Calculations on the formation of PtH(NH2)Cl2(CO) from PtCl2(CO) and NH3 by gas-phase oxidative addition with r2SCAN-D4//ωB97X-D3(BJ) (remark: the same calculation in ωB97M-V missed its lab check on activation energies) yield an activation enthalpy at 298 K (from separated reactants, singlet path) of 25.5 kJ/mol.

With ωB97M-V//PBE0-D3(BJ), we obtain for the gas-phase reaction Al(CH3CH(CH2)CH3)2(MeCp) → AlH(CH3CH(CH2)CH3)(MeCp) + CH3C(CH2)CH3 (remark: this method missed its lab check on main-group barriers) an activation enthalpy at 298 K (one step) of 139.5 kJ/mol.

Calculations on the gas-phase reaction TiCl3(NEt2) → TiCl3(NHEt) + C2H4 with PBE0-D3(BJ) (remark: not checked against measurements) yield an activation enthalpy at 298 K (one step) of 288.1 kJ/mol and an activation entropy at 298 K and 1 bar (one step) of 6 J/(mol K).

Calculations on the gas-phase reaction HfCpCl3 + C6H5OH → Hf(OC6H5)CpCl2 + HCl (second reactant: a molecular model of a phenolic hydroxyl; surface modeled: an oxidised carbon mask, or a resist) with PW6B95-D3(BJ)//ωB97X-D3(BJ) (remark: not checked against measurements) yield an activation enthalpy at 298 K (from separated reactants, singlet path) of 20.6 kJ/mol.

With ωB97M-V//ωB97X-D3(BJ), we obtain for the insertion channel of the gas-phase SiH2 + SiH2Cl2 reaction leading to SiH2ClSiH2Cl (remark: this method missed its lab check on activation energies) an activation enthalpy at 298 K (from separated reactants, singlet path) of -31.3 kJ/mol.

Calculations on the gas-phase reaction BH2(NMe2) → BH + HNMe2 with ωB97M(2)//PBE0-D3(BJ) (remark: not checked against measurements; the saddle lies below the separated products; the program warned about an electronic state) yield an activation enthalpy at 298 K (one step) of 446.9 kJ/mol.

With CCSD(T)//PBE0-D3(BJ), we obtain for the gas-phase reaction SeH(NEt2) → SeH(NHEt) + C2H4 (remark: not checked against measurements) an activation enthalpy at 298 K (one step) of 273.7 kJ/mol.

Calculations on the gas-phase reaction BH2(vinyl) → BH3 + C2H2 with r2SCAN-D4//ωB97M-V (remark: not checked against measurements; the saddle lies below the separated products) yield an activation enthalpy at 298 K (one step) of 161.9 kJ/mol.

With ωB97M(2)//PBE0-D3(BJ), we obtain for the gas-phase reaction AlH2(EtCp) → AlH + cyclo[C(CH2CH3)CHCH2CHCH] (remark: the same calculation in ωB97M-V missed its lab check on main-group barriers; a bond opens before this saddle, over an unknown barrier) an activation enthalpy at 298 K (one step) of 202.7 kJ/mol.

Calculations on the gas-phase protolysis Mo(CH2CHCH2)Cp(CO)2 + N2H4 → Mo(CH2CHCH2)(NH2NH)(CO)2 + CpH with r2SCAN-D4//ωB97X-D3(BJ) (remark: the same calculation in ωB97M-V missed its lab check on activation energies; the saddle lies below the separated products) yield an activation enthalpy at 298 K (from separated reactants, singlet path) of 107.2 kJ/mol.

Calculations on the gas-phase reaction Si(NEtMe)4 → SiH(NEtMe)3 + MeN=CHMe with ωB97M(2)//PBE0-D3(BJ) (remark: not checked against measurements) yield an activation enthalpy at 298 K (one step) of 318.9 kJ/mol.

Calculations on the gas-phase reaction Ga(C2H5)3 + HCl → Ga(C2H5)2Cl + C2H6 with PBE0-D3(BJ)//ωB97X-D3(BJ) (remark: the same calculation in ωB97M-V missed its lab check on activation energies) yield an activation enthalpy at 298 K (from separated reactants, singlet path) of -4.5 kJ/mol.